Calculated properties

At the r2SCAN level, the 12 O atoms (those within 4 Å of the defect) at an O vacancy (charge +2; the missing O was bonded to 2 In and 2 Ga; nearest metals Ga at 2.0 Å, Ga at 2.3 Å, In at 2.5 Å, In at 2.5 Å and Ga at 3.0 Å) in a-InGaZnO4 model prepared by cooling at 3 K/ps (remark: not checked against measurements; a learned potential made the glass; without the cell's charged background, about 0.2 eV higher per unit of positive charge) shows a mean initial-state O 1s binding-energy shift (relative to the same atoms without the defect) of 0.26 eV.